1. NiZr12Sn3O32 (#121): DFT-r2SCAN volume 11.2 Å³ per atom